{"compound": "amorphous SiO₂ with 4.1 OH/nm²", "system": "reaction O-[C4H12NSi]* + HfCp2Cl2 → O-Hf(C5H5)2Cl* + [C4H12NSi]Cl (HfCp2Cl2 = dichlorobis(cyclopentadienyl)hafnium) at a full inhibitor layer of bis(dimethylamino)dimethylsilane (bound by SiMe2(NMe2)2 + H* → SiC4H12N* + C2H7N; 2.1 per nm²), less one molecule per cell,, at a gas pressure of 10 Pa, in a 1.45 nm² simulation cell", "method": "transition-state theory on r2SCAN+rVV10", "remark": "not checked against measurements; a spectator ligand has slipped on or left its metal; one patch of a glass that a learned potential made; the reference layer relaxed to a lower form; the slab has a lower form; with estimated vibrations", "log10 of the prefactor of the reaction from the adsorbed state in s⁻¹ (250 °C)": 11.7, "log10 of the rate constant of the reaction from the adsorbed state in s⁻¹ (250 °C)": -17.3}
{"compound": "NH* + O* → OH* + N* step on the Si-terminated (101̄2) facet of TaSi₂", "method": "harmonic transition-state theory on RPBE//rev-vdW-DF2", "remark": "the surface itself rearranges", "log10 of the forward rate constant in s⁻¹ (200 °C, per site at unit coverages)": 1.7, "log10 of the forward rate constant in s⁻¹ (300 °C, per site at unit coverages)": 3.7, "log10 of the forward rate constant in s⁻¹ (400 °C, per site at unit coverages)": 5.1, "log10 of the backward rate constant in s⁻¹ (300 °C, per site at unit coverages)": 10.8}